Simulation summary

Compound  Symmetry  Case  Theory  Remark  Highest zone-center phonon frequency [cm⁻¹]
Ga5P4As  R-3m  -  MACE-MPA-0 (machine-learned potential)  without LO-TO splitting  216
SnNi2AuIn2  Cmmm, No. 65  -  PET-OMat-S (machine-learned potential)  without LO-TO splitting  222
ScSbSe3  -  2D form  r²SCAN  without LO-TO splitting  278
MoAg  Pm-3m, No. 221  -  DFT-LDA  without LO-TO splitting  179
ordered HfS0.5Se1.5  Fmm2, No. 42  -  rVV10  without LO-TO splitting  230
Au4Cu3  Immm  -  EAM (force field)  doubtful: it relaxed to a cell whose proportions differ from the given one's by over 8%; without LO-TO splitting  186
2H-LiTaS2  P63/mmc, No. 194  -  SevenNet-0 (machine-learned potential)  without LO-TO splitting  374
In2O2Te  I4/mmm, No. 139  -  r²SCAN  without LO-TO splitting  552
Sr4N2HBr  R-3m, No. 166  -  SevenNet-l3i5 (machine-learned potential)  without LO-TO splitting  626
ScGaAl2N4  C2/m, No. 12  -  GGA-PBEsol  without LO-TO splitting  702
Sr2Y2CuAgO8  Amm2  -  MACE-MPA-0 (machine-learned potential)  without LO-TO splitting  660
CaCuBi  F-43m  -  GGA-PBEsol  without LO-TO splitting  193